First-principles data

optB88-vdW//r²SCAN+rVV10 run on W(110) (clean surface), pentakis(dimethylamido)tantalum adsorbed, in-plane cell area 1.13 nm² (remark: not checked against measurements; the adsorbed molecule has a nearly broken bond) finished: molecular adsorption energy (negative if bound) = -1.92 eV
optB88-vdW//r²SCAN+rVV10 run on a-Si3N4 with 4.3 NH2/nm² and 4.3 NH/nm², RuO4 adsorbed on a full inhibitor layer of CF3COOH (bound by CF3COOH + NH2* → C2O2F3* + NH3; 3.4 per nm²), in-plane cell area 1.16 nm² (remark: not checked against measurements; one patch of a glass that a learned potential made; the slab has a lower form) finished: molecular adsorption energy (negative if bound) = -0.63 eV